At the r2SCAN+rVV10 level, 2H delafossite copper indium oxide ((0001) in-plane biaxial strain of -2.4%) shows a theoretical direct gap E_g,dir of 1.242 eV. At the PBE level, Zn3SSeTe [Imm2] shows a theoretical direct gap E_g,dir of 1.160 eV.